{"compound": "ordered GeTe0.5Se0.5", "space_group": "R-3m", "method": "r2SCAN", "B/G": 1.21, "vl [km/s]": 4.45, "transverse sound velocity [km/s]": 2.79, "Debye velocity [km/s]": 3.07, "T_Debye [K]": 316, "minimum lattice thermal conductivity κ_min [W m-1 K-1]": 0.66}
{"compound": "Ir3TmB2", "space_group": "P6/mmm", "method": "r2SCAN", "remark": "metallic, and in good metals electrons carry most of the heat", "B/G": 1.98, "vl [km/s]": 5.30, "transverse sound velocity [km/s]": 2.91, "Debye velocity [km/s]": 3.24, "T_Debye [K]": 409, "minimum lattice thermal conductivity κ_min [W m-1 K-1]": 1.1}
{"compound": "FeTaO4", "space_group": "P2/c", "method": "r²SCAN+U", "B/G": 2.36, "vl [km/s]": 6.58, "transverse sound velocity [km/s]": 3.43, "Debye velocity [km/s]": 3.83, "T_Debye [K]": 514, "minimum lattice thermal conductivity κ_min [W m-1 K-1]": 1.5}
{"compound": "CuCo4Ti3", "space_group": "R-3m", "method": "r2SCAN", "remark": "metallic, and in good metals electrons carry most of the heat", "B/G": 2.08, "vl [km/s]": 6.10, "transverse sound velocity [km/s]": 3.30, "Debye velocity [km/s]": 3.69, "T_Debye [K]": 473, "minimum lattice thermal conductivity κ_min [W m-1 K-1]": 1.3}
{"compound": "CaMgPb", "space_group": "Pnma", "method": "r2SCAN", "remark": "metallic, and in good metals electrons carry most of the heat", "B/G": 1.30, "vl [km/s]": 3.91, "transverse sound velocity [km/s]": 2.41, "Debye velocity [km/s]": 2.66, "T_Debye [K]": 261, "minimum lattice thermal conductivity κ_min [W m-1 K-1]": 0.53}
{"compound": "ZrBiO4", "space_group": "P-1", "method": "r2SCAN", "B/G": 2.72, "vl [km/s]": 4.77, "transverse sound velocity [km/s]": 2.37, "Debye velocity [km/s]": 2.66, "T_Debye [K]": 335, "minimum lattice thermal conductivity κ_min [W m-1 K-1]": 0.94}
{"compound": "Ga2Mn4CN", "space_group": "P-3m1", "method": "r2SCAN", "remark": "metallic, and in good metals electrons carry most of the heat", "B/G": 1.35, "vl [km/s]": 5.98, "transverse sound velocity [km/s]": 3.65, "Debye velocity [km/s]": 4.03, "T_Debye [K]": 528, "minimum lattice thermal conductivity κ_min [W m-1 K-1]": 1.4}
{"compound": "Cd2Sm", "space_group": "P6/mmm", "method": "r2SCAN", "remark": "metallic, and in good metals electrons carry most of the heat", "B/G": 1.88, "vl [km/s]": 3.43, "transverse sound velocity [km/s]": 1.91, "Debye velocity [km/s]": 2.13, "T_Debye [K]": 217, "minimum lattice thermal conductivity κ_min [W m-1 K-1]": 0.47}
{"compound": "iridium tetrafluoride (IrF4)", "space_group": "Fdd2", "method": "r2SCAN", "B/G": 2.27, "vl [km/s]": 3.10, "transverse sound velocity [km/s]": 1.63, "Debye velocity [km/s]": 1.83, "T_Debye [K]": 233, "minimum lattice thermal conductivity κ_min [W m-1 K-1]": 0.65}
{"compound": "In4Rh5Ti", "space_group": "P4/mmm", "method": "r2SCAN", "remark": "metallic, and in good metals electrons carry most of the heat", "B/G": 3.39, "vl [km/s]": 4.83, "transverse sound velocity [km/s]": 2.22, "Debye velocity [km/s]": 2.50, "T_Debye [K]": 295, "minimum lattice thermal conductivity κ_min [W m-1 K-1]": 0.81}
{"compound": "Rh2FeSe4", "space_group": "C2/m", "method": "r2SCAN", "B/G": 2.16, "vl [km/s]": 4.24, "transverse sound velocity [km/s]": 2.27, "Debye velocity [km/s]": 2.53, "T_Debye [K]": 282, "minimum lattice thermal conductivity κ_min [W m-1 K-1]": 0.68}
{"compound": "Pt3CoCa2Si4", "space_group": "P-4m2", "method": "r2SCAN", "remark": "metallic, and in good metals electrons carry most of the heat", "B/G": 2.53, "vl [km/s]": 4.93, "transverse sound velocity [km/s]": 2.51, "Debye velocity [km/s]": 2.81, "T_Debye [K]": 326, "minimum lattice thermal conductivity κ_min [W m-1 K-1]": 0.84}
{"compound": "ordered Hf0.5Ti1.5CSb", "space_group": "P3m1", "method": "r2SCAN", "remark": "metallic, and in good metals electrons carry most of the heat", "B/G": 2.75, "vl [km/s]": 5.26, "transverse sound velocity [km/s]": 2.61, "Debye velocity [km/s]": 2.92, "T_Debye [K]": 349, "minimum lattice thermal conductivity κ_min [W m-1 K-1]": 0.94}
{"compound": "RuC4O4F6", "space_group": "P-1", "method": "r²SCAN+rVV10", "B/G": 1.80, "vl [km/s]": 2.95, "transverse sound velocity [km/s]": 1.67, "Debye velocity [km/s]": 1.85, "T_Debye [K]": 240, "minimum lattice thermal conductivity κ_min [W m-1 K-1]": 0.66}
{"compound": "In2CaSr2Sb4", "space_group": "C2/m", "method": "r²SCAN+rVV10", "remark": "metallic, and in good metals electrons carry most of the heat", "B/G": 2.26, "vl [km/s]": 3.30, "transverse sound velocity [km/s]": 1.74, "Debye velocity [km/s]": 1.95, "T_Debye [K]": 183, "minimum lattice thermal conductivity κ_min [W m-1 K-1]": 0.37}
{"compound": "ScSr2O3F", "space_group": "P4/nmm", "method": "r2SCAN", "B/G": 2.08, "vl [km/s]": 6.16, "transverse sound velocity [km/s]": 3.33, "Debye velocity [km/s]": 3.72, "T_Debye [K]": 449, "minimum lattice thermal conductivity κ_min [W m-1 K-1]": 1.2}
{"compound": "Ag4RuY5", "space_group": "P4/mmm", "method": "r2SCAN", "remark": "metallic, and in good metals electrons carry most of the heat", "B/G": 2.51, "vl [km/s]": 4.13, "transverse sound velocity [km/s]": 2.11, "Debye velocity [km/s]": 2.36, "T_Debye [K]": 247, "minimum lattice thermal conductivity κ_min [W m-1 K-1]": 0.58}
{"compound": "rubidium chlorochromate (RbCrO3Cl)", "space_group": "P21/c", "method": "r2SCAN", "B/G": 1.90, "vl [km/s]": 2.97, "transverse sound velocity [km/s]": 1.65, "Debye velocity [km/s]": 1.84, "T_Debye [K]": 200, "minimum lattice thermal conductivity κ_min [W m-1 K-1]": 0.47}
{"compound": "Ba2SnSbAs", "space_group": "P21/m", "method": "r²SCAN+rVV10", "B/G": 4.36, "vl [km/s]": 2.80, "transverse sound velocity [km/s]": 1.17, "Debye velocity [km/s]": 1.32, "T_Debye [K]": 117, "minimum lattice thermal conductivity κ_min [W m-1 K-1]": 0.25}
{"compound": "Sc2MnGa8", "space_group": "P4/mmm", "method": "r2SCAN", "remark": "metallic, and in good metals electrons carry most of the heat", "B/G": 1.72, "vl [km/s]": 4.80, "transverse sound velocity [km/s]": 2.75, "Debye velocity [km/s]": 3.05, "T_Debye [K]": 356, "minimum lattice thermal conductivity κ_min [W m-1 K-1]": 0.88}
{"compound": "PaLi2Cs2Se4", "space_group": "C2/m", "method": "r²SCAN+rVV10", "B/G": 1.75, "vl [km/s]": 3.26, "transverse sound velocity [km/s]": 1.86, "Debye velocity [km/s]": 2.06, "T_Debye [K]": 199, "minimum lattice thermal conductivity κ_min [W m-1 K-1]": 0.41}
{"compound": "MnSeF", "space_group": "P3m1", "method": "r²SCAN+rVV10", "remark": "metallic, and in good metals electrons carry most of the heat", "B/G": 2.75, "vl [km/s]": 3.40, "transverse sound velocity [km/s]": 1.68, "Debye velocity [km/s]": 1.89, "T_Debye [K]": 217, "minimum lattice thermal conductivity κ_min [W m-1 K-1]": 0.56}
{"compound": "HfPbTl2S4", "space_group": "C2/c", "method": "r²SCAN+rVV10", "B/G": 1.92, "vl [km/s]": 3.31, "transverse sound velocity [km/s]": 1.83, "Debye velocity [km/s]": 2.04, "T_Debye [K]": 207, "minimum lattice thermal conductivity κ_min [W m-1 K-1]": 0.45}
{"compound": "ordered MgZr0.5Ti0.5N2", "space_group": "P2/m", "method": "r2SCAN", "B/G": 1.35, "vl [km/s]": 9.19, "transverse sound velocity [km/s]": 5.61, "Debye velocity [km/s]": 6.20, "T_Debye [K]": 839, "minimum lattice thermal conductivity κ_min [W m-1 K-1]": 2.3}
{"compound": "Ti4ZnSi7", "space_group": "I-4m2", "method": "r2SCAN", "remark": "metallic, and in good metals electrons carry most of the heat", "B/G": 1.25, "vl [km/s]": 7.97, "transverse sound velocity [km/s]": 4.96, "Debye velocity [km/s]": 5.47, "T_Debye [K]": 670, "minimum lattice thermal conductivity κ_min [W m-1 K-1]": 1.7}
{"compound": "cobalt(III) oxide (Co2O3)", "space_group": "Pbcn", "method": "r²SCAN+U", "B/G": 1.54, "vl [km/s]": 8.83, "transverse sound velocity [km/s]": 5.21, "Debye velocity [km/s]": 5.77, "T_Debye [K]": 852, "minimum lattice thermal conductivity κ_min [W m-1 K-1]": 2.6}
{"compound": "CaMnF5", "space_group": "C2/c", "method": "r²SCAN+U", "B/G": 2.85, "vl [km/s]": 5.96, "transverse sound velocity [km/s]": 2.92, "Debye velocity [km/s]": 3.28, "T_Debye [K]": 400, "minimum lattice thermal conductivity κ_min [W m-1 K-1]": 1.1}
{"compound": "Sr4Al6MoO16", "space_group": "I-4m2", "method": "r2SCAN", "B/G": 2.15, "vl [km/s]": 6.71, "transverse sound velocity [km/s]": 3.59, "Debye velocity [km/s]": 4.01, "T_Debye [K]": 476, "minimum lattice thermal conductivity κ_min [W m-1 K-1]": 1.2}
{"compound": "Y3PS2", "space_group": "Immm", "method": "r2SCAN", "remark": "metallic, and in good metals electrons carry most of the heat", "B/G": 1.58, "vl [km/s]": 6.15, "transverse sound velocity [km/s]": 3.60, "Debye velocity [km/s]": 4.00, "T_Debye [K]": 426, "minimum lattice thermal conductivity κ_min [W m-1 K-1]": 0.95}
{"compound": "AuGeSb", "space_group": "C2", "method": "r²SCAN+rVV10", "remark": "metallic, and in good metals electrons carry most of the heat", "B/G": 2.08, "vl [km/s]": 3.49, "transverse sound velocity [km/s]": 1.89, "Debye velocity [km/s]": 2.11, "T_Debye [K]": 217, "minimum lattice thermal conductivity κ_min [W m-1 K-1]": 0.48}
{"compound": "Ti5CuGa4", "space_group": "P4/mmm", "method": "r2SCAN", "remark": "metallic, and in good metals electrons carry most of the heat", "B/G": 1.68, "vl [km/s]": 6.02, "transverse sound velocity [km/s]": 3.47, "Debye velocity [km/s]": 3.85, "T_Debye [K]": 462, "minimum lattice thermal conductivity κ_min [W m-1 K-1]": 1.2}
{"compound": "Rh5AuAl4", "space_group": "P4/mmm", "method": "r2SCAN", "remark": "metallic, and in good metals electrons carry most of the heat", "B/G": 2.08, "vl [km/s]": 5.85, "transverse sound velocity [km/s]": 3.17, "Debye velocity [km/s]": 3.53, "T_Debye [K]": 439, "minimum lattice thermal conductivity κ_min [W m-1 K-1]": 1.2}